DFT results

crystal & space group & functional & computed band gap [eV] \\
\hline
Sc$_2$Ru$_5$AlB$_2$ & P4/mbm & r²SCAN & 0.00 \\